Calculated properties

[r²SCAN+rVV10] trigonal PbMgSb₂I₄ (#156): formation enthalpy = -0.7 eV atom⁻¹
[r²SCAN+rVV10] Cs3RhClF5 (C2/m): magnetic moment per atom = 0.0 Bohr magnetons per atom